DFT results

crystal  space group  case  functional  remark  result
vanadium trialuminide  I4/mmm  D022 structure, in shear on (001) along [010], other stresses relaxed  PBEsol  not checked against measurements; in r2SCAN an instability sets in before the peak  γ_eng at τ_peak 26.3 %
zircon-type ZrSiO4  -  phosphorus at an interstitial site (P_i)  DD-RSH-CAM  a lower state may be missing; the guest may have taken a host atom's site; a further charge may be stable; this method missed its lab check  q_max (stable charge states) 5 e